| crystal | case | functional | remark | result |
|---|---|---|---|---|
| low-density a-InGaZnO4 (ρ = 5.24 g/cm³) | Ga atom (bonded to 4 O; 3.98 Å from the defect) at an O vacancy with one H 2.5 Å away (charge -1; as H on metal; the missing O was bonded to 2 In and 2 Zn; the metals nearest to the vacant site are In at 1.7 Å, Zn at 1.8 Å, In at 2.1 Å, Zn at 2.3 Å and Ga at 3.4 Å) | r2SCAN meta-GGA | such values missed their lab check; a learned potential made the glass; it may ionize in a larger cell; metals trap two of the electrons, and in HSE06 such forms are almost never as stable as charge +1 | gallium-71 quadrupolar coupling C_Q 5.5 MHz; electric field gradient asymmetry parameter 0.78 |
| amorphous ternary oxide containing gallium and zinc in a mole ratio of 2 to 1 | Ga atom (bonded to 4 O; 3.89 Å from the defect) at an O vacancy (charge +2; the missing O was bonded to 2 Ga and 1 Zn; nearest metals Ga at 2.0 Å, Ga at 2.4 Å, Zn at 2.9 Å, Ga at 3.0 Å and Zn at 3.7 Å) | HSE06 on r²SCAN geometries | such values missed their lab check; a learned potential made the glass; includes a lasting rearrangement of the glass | gallium-71 quadrupolar coupling C_Q -18.2 MHz |
| amorphous In-Ga oxide (In:Ga = 1:2) | Ga atom (with a share of the trapped electrons; neighbours O at 1.83, 1.90 and 1.96 Å; nearest metal Ga at 2.41 Å; 2.01 Å from the defect) at an O vacancy (charge 0; the missing O was bonded to 3 Ga; nearest metals Ga at 1.6 Å, Ga at 2.0 Å, Ga at 2.1 Å, In at 3.3 Å and Ga at 3.4 Å) | HSE06 on r²SCAN geometries | such values missed their lab check; a learned potential made the glass; includes a lasting rearrangement of the glass | gallium-71 quadrupolar coupling C_Q -31.7 MHz; electric field gradient asymmetry parameter 0.29 |
| amorphous ternary oxide containing gallium and zinc in a mole ratio of 5 to 1 | Ga atom (bonded to 4 O; 3.07 Å from the defect) at an O vacancy holding one H (charge +1; as H on metal; the missing O was bonded to 3 Ga; nearest metals Ga at 1.6 Å, Ga at 2.0 Å, Ga at 3.0 Å, Ga at 3.1 Å and Zn at 3.3 Å) | LAK on r²SCAN geometries | such values missed their lab check; a learned potential made the glass; includes a lasting rearrangement of the glass | gallium-71 quadrupolar coupling C_Q -26.0 MHz |
| amorphous oxide with a metal composition of In:Ga:Zn = 2:3:1 | Ga atom (bonded to 5 O; 3.90 Å from the defect) at interstitial H (charge -1; as H on metal; nearest metals Ga at 1.6 Å, Ga at 2.3 Å, Ga at 2.5 Å, Ga at 2.7 Å and Ga at 3.0 Å) | r2SCAN meta-GGA | such values missed their lab check; a learned potential made the glass; usually not the lowest form at this charge | gallium-71 quadrupolar coupling C_Q -11.2 MHz; electric field gradient asymmetry parameter 0.70 |
| amorphous ternary oxide containing indium and gallium in a mole ratio of 1 to 5 | Ga atom (bonded to 4 O at 1.85 to 1.89 Å), pristine, quenched model 5 | r²SCAN with semicore states | such values missed their lab check; a learned potential made the glass | gallium-71 quadrupolar coupling C_Q 14.8 MHz |
| amorphous ternary oxide containing gallium and zinc in a mole ratio of 1 to 1 | Ga atom (bonded to 4 O; 3.53 Å from the defect) at an O vacancy holding one H (charge +1; as H on metal; the missing O was bonded to 2 Ga and 1 Zn; nearest metals Ga at 1.8 Å, Zn at 2.0 Å, Ga at 3.1 Å, Ga at 3.5 Å and Zn at 3.6 Å) | LAK on r²SCAN geometries | such values missed their lab check; a learned potential made the glass; the sign means little, as η is near 1 | gallium-71 quadrupolar coupling C_Q -7.9 MHz |
| a-Ga2O3 | Ga atom (bonded to 4 O; to 5 O without the defect; 2.28 Å from the defect) at an O vacancy holding two H (charge +2; as one H on metal and a hydroxyl; the missing O was bonded to 3 Ga; nearest metals Ga at 1.8 Å, Ga at 1.9 Å, Ga at 2.3 Å, Ga at 3.0 Å and Ga at 3.7 Å) | r2SCAN meta-GGA | such values missed their lab check; a learned potential made the glass | gallium-71 quadrupolar coupling C_Q 9.9 MHz; electric field gradient asymmetry parameter 0.86 |
| amorphous oxide with a metal composition of In:Ga:Zn = 1:4:1 | Ga atom (bonded to 4 O; 2.74 Å from the defect) at interstitial H (charge -1; as H on metal; nearest metals Ga at 1.7 Å, Ga at 1.8 Å, Ga at 2.7 Å, Ga at 2.9 Å and Zn at 3.2 Å) | HSE06 on r²SCAN geometries | such values missed their lab check; a learned potential made the glass; usually not the lowest form at this charge | gallium-71 quadrupolar coupling C_Q 19.9 MHz |
| amorphous In-Ga-Zn oxide (In:Ga:Zn = 1:2:1) | Ga atom (bonded to 4 O; to 5 O without the defect; 3.20 Å from the defect) at interstitial H (charge -1; as a hydroxyl; nearest metals In at 2.6 Å, In at 2.6 Å, Ga at 2.7 Å, Ga at 2.8 Å and Ga at 3.0 Å) | LAK on r²SCAN geometries | such values missed their lab check; a learned potential made the glass; metals trap two of the electrons, and in HSE06 such forms are almost never as stable as charge +1; includes a lasting rearrangement of the glass | gallium-71 quadrupolar coupling C_Q 9.9 MHz |
| amorphous In-Ga-Zn oxide (In:Ga:Zn = 2:1:1) | Ga atom (bonded to 4 O; 3.84 Å from the defect) at an O vacancy (charge +2; the missing O was bonded to 1 In, 2 Ga and 1 Zn; nearest metals In at 1.9 Å, Ga at 2.2 Å, Zn at 2.2 Å, Ga at 2.3 Å and Zn at 2.9 Å) | LAK on r²SCAN geometries | such values missed their lab check; a learned potential made the glass | gallium-71 quadrupolar coupling C_Q 22.7 MHz |
| amorphous oxide with a metal composition of In:Ga:Zn = 3:1:1 | Ga atom (bonded to 4 O; 2.88 Å from the defect) at interstitial H (charge -1; as a hydroxyl; nearest metals Ga at 2.4 Å, In at 2.5 Å, In at 2.6 Å, Ga at 2.9 Å and In at 3.1 Å) | r2SCAN meta-GGA | such values missed their lab check; a learned potential made the glass; it may ionize in a larger cell; metals trap two of the electrons, and in HSE06 such forms are almost never as stable as charge +1; includes a lasting rearrangement of the glass | gallium-71 quadrupolar coupling C_Q -18.9 MHz; electric field gradient asymmetry parameter 0.66 |
| amorphous ternary oxide containing gallium and zinc in a mole ratio of 1 to 2 | Ga atom (bonded to 4 O; to 5 O without the defect; 2.38 Å from the defect) at an O vacancy (charge 0; the missing O was bonded to 2 Ga and 1 Zn; nearest metals Zn at 1.5 Å, Ga at 1.9 Å, Ga at 2.4 Å, Ga at 2.9 Å and Zn at 3.2 Å) | HSE06 on r²SCAN geometries | such values missed their lab check; a learned potential made the glass; includes a lasting rearrangement of the glass | gallium-71 quadrupolar coupling C_Q 31.6 MHz |
| amorphous ternary oxide containing indium and gallium in a mole ratio of 1 to 1 | Ga atom (bonded to 5 O; 3.82 Å from the defect) at an O vacancy with one H 3.7 Å away (charge -1; as H on metal; the missing O was bonded to 1 In and 2 Ga; the metals nearest to the vacant site are In at 1.5 Å, In at 2.0 Å, In at 2.4 Å, In at 3.3 Å and Ga at 3.3 Å) | LAK on r²SCAN geometries | such values missed their lab check; a learned potential made the glass; it may ionize in a larger cell; metals trap two of the electrons, and in HSE06 such forms are almost never as stable as charge +1 | gallium-71 quadrupolar coupling C_Q -9.9 MHz |
| amorphous In-Ga oxide (In:Ga = 2:1) | Ga atom (bonded to 4 O at 1.80 to 1.90 Å) (the higher in coupling of 2 such), defect-free, quenched sample 4 | r²SCAN with semicore states | such values missed their lab check; a learned potential made the glass | gallium-71 quadrupolar coupling C_Q 24.7 MHz |
| amorphous oxide with a metal composition of In:Ga:Zn = 3:2:1 | Ga atom (bonded to 5 O; 3.60 Å from the defect) at an O vacancy (charge 0; the missing O was bonded to 1 In, 1 Ga and 1 Zn; nearest metals Zn at 2.1 Å, In at 2.3 Å, Ga at 2.5 Å, Ga at 2.6 Å and Zn at 3.2 Å) | r2SCAN meta-GGA | such values missed their lab check; a learned potential made the glass | gallium-71 quadrupolar coupling C_Q -4.5 MHz; electric field gradient asymmetry parameter 0.87 |